| Crystal | System | Theory | Mean distance from N to 3 In neighbours (for the defect's N) [Å] |
|---|---|---|---|
| c-In2O3 | N substituting for O (NO), defect charge 0, C1 point symmetry | HSE06 at r2SCAN's lattice | 2.168 |